Simulation summary

With r2SCAN+U, we obtain for Cr3VO6 (R-3) an OER overpotential of 0.66 V, a ΔG_O* − ΔG_OH* of 0.97 eV and a ΔG(*OH) of 0.41 eV.
With DFT (r2SCAN), we obtain for YMnWO6 (Pna21) an OER overpotential of 0.76 V, a ΔG_O* − ΔG_OH* of 1.99 eV, a ΔG(*OH) of 1.00 eV and a distance of the descriptor ΔG(*O) − ΔG(*OH) from 1.6 eV of 0.39 eV.
With r2SCAN+U, we obtain for TiTaVO6 (P42nm) an OER overpotential of 1.62 V, a ΔG_O* − ΔG_OH* of 0.54 eV, a ΔG(*OH) of -0.59 eV and a distance of the descriptor ΔG(*O) − ΔG(*OH) from 1.6 eV of 1.06 eV.
With r2SCAN+U, we obtain for FeCrWO6 (P42nm) an OER overpotential of 0.79 V, a ΔG_O* − ΔG_OH* of 1.29 eV and a ΔG(*OH) of 1.07 eV.
With DFT (r2SCAN), we obtain for Cm3NbO7 (C2221) an OER overpotential of 0.53 V, a ΔG_O* − ΔG_OH* of 1.76 eV, a ΔG(*OH) of 0.64 eV and a distance of the descriptor ΔG(*O) − ΔG(*OH) from 1.6 eV of 0.16 eV.
With r2SCAN+U, we obtain for CoMnSiO4 (Pnma) an OER overpotential of 0.67 V, a ΔG_O* − ΔG_OH* of 1.90 eV, a ΔG(*OH) of 0.40 eV and a distance of the descriptor ΔG(*O) − ΔG(*OH) from 1.6 eV of 0.30 eV.
With r2SCAN+U, we obtain for NiCr2O4 (P43212) an OER overpotential of 0.78 V, a ΔG_O* − ΔG_OH* of 0.93 eV and a ΔG(*OH) of 0.63 eV.